{"compound": "MoO2Cl adsorbed on Mo(111)", "method": "rev-vdW-DF2", "remark": "this method missed its lab check on binding energies", "harmonic free energy of adsorption at 10 Pa and 200 °C [eV]": -5.43, "harmonic free energy of adsorption at 10 Pa and 300 °C [eV]": -5.12, "harmonic free energy of adsorption at 10 Pa and 400 °C [eV]": -4.81}